Q: What does G₀W₀@r2SCAN give for Ga8Se (space group #139) (start: r²SCAN)?
A: The quasiparticle weight Z at the Fermi level by G0W0 from r2SCAN is 0.75, the narrowing of the bands at the Fermi level by G0W0 from r2SCAN is 1 % and the occupied bandwidth by G0W0 from r2SCAN is 10.50 eV.